Computed values

chlorine-terminated silicon (111) surface (one Cl per topmost atom) after replacing 0.9 chlorine atoms per square nanometer with fluorine, recoil ejection of F from the surface, F coordinated to 1 Si of the surface and sitting 0.46 Å below the top atom, one run after a 6.7 eV kick straight out along the normal, lateral cell area 1.15 nm², 0 K by r2SCAN molecular dynamics => elevation of F relative to its starting height at an elapsed time of 6.87 fs 0.53 angstrom, elevation of F relative to its starting height at an elapsed time of 15.3 fs 1.06 angstrom, elevation of F relative to its starting height at an elapsed time of 24.22 fs 1.50 angstrom, elevation of F relative to its starting height at an elapsed time of 37.98 fs 2.03 angstrom, elevation of F relative to its starting height at an elapsed time of 55.1 fs 2.56 angstrom, elevation of F relative to its starting height at an elapsed time of 71.22 fs 3.00 angstrom